Calculated properties

compound	case	theory	remark	result
a-In–Ga–Zn–O with cation ratio In:Ga:Zn = 3:2:1	In atom (bonded to 5 O; 3.32 Å from the defect) at interstitial H (charge -1; as H on metal; nearest metals Zn at 1.7 Å, Zn at 1.8 Å, Ga at 3.1 Å, Zn at 3.1 Å and Ga at 3.2 Å)	HSE06 on r²SCAN geometries	such values missed their lab check, which had only other elements; a learned potential made the glass; usually not the lowest form at this charge	¹¹⁵In quadrupolar coupling constant C_Q 178 MHz
gallium antimonide-I	Te_Sb–Si_Sb complex, Cs-symmetric defect, net charge 0	HSE06 at r²SCAN's lattice	-	average Si–Ga bond length (4 bonds of the defect Si, 64-site supercell, single k-point) 2.433 Å
amorphous ternary oxide containing gallium and zinc in a mole ratio of 2 to 1	Ga atom (bonded to 4 O; 3.90 Å from the defect) at an O vacancy holding two H (charge +2; as one H on metal and a hydroxyl; the missing O was bonded to 2 Ga and 2 Zn; nearest metals Ga at 1.9 Å, Zn at 1.9 Å, Ga at 2.4 Å, Zn at 2.5 Å and Zn at 3.3 Å)	r²SCAN	not checked against measurements; a learned potential made the glass; without the cell's charged background, about 0.2 eV higher per unit of positive charge; with the core hole its sign may differ	initial-state Ga 1s core-level binding energy shift relative to the Ga average in the defect-free film 0.77 eV; ΔE_B(Ga 1s, initial state) with respect to the same site in the defect-free cell 0.00 eV
o-HfO₂(100)/a-Al₂O₃ heterostructure	O atom (bonded to 3 Al at 1.83 to 1.92 Å and 1 Hf at 2.38 Å; 0.8 Å into the amorphous Al2O3 from the interface) in a stack	r²SCAN ΔSCF on HSE06 geometries	atoms' shifts narrowly missed their lab check; one small model of the interface	ΔE_B(O 1s) referenced to the average line position inside the a-Al₂O₃ layer 0.07 eV